Crystal & System & Theory & Remark & net Bader charge of the carbon atom in the ground state [e] \\
\hline
amorphous Al2O3 with 7.2 OH per nm² & C atom (bonded to O and 2 C; C-O 1.25 Å, C-C 1.39 to 1.54 Å) of intact adsorbed hexafluoroacetylacetone (enol), coverage 0.90 per nm² & r2SCAN on r2SCAN+rVV10 geometries & one small patch, and a learned potential made the glass; the surface is metastable, as it has a lower form & 0.79 \\